CaPd2GaGe (P4/nmm) by vdW-DF-cx → mean density of states in a window of roughly ±0.2 eV centred on EF 0.531 states/eV per atom
Nb2V2C3 (R3m, #160), Mn-on-Nb substitution (Mn_Nb) (6-fold site), on 1 of 8 sublattice sites by mBEEF → mean density of states in a window of roughly ±0.4 eV centred on EF 0.527 states/eV per atom
Y6ScGaN8 (R-3m, #166), neutral vacancy on the N sublattice (V_N) (site 4 of 4), calculated in a cell of 48 atoms by HSE06 → calculated max. energy gap near EF 0.797 eV, calculated energy gap between occupied and unoccupied states 0.000 eV
BiF3 (Pnma), (100) surface, 6.5 Å film by r2SCAN → EA 2.7 eV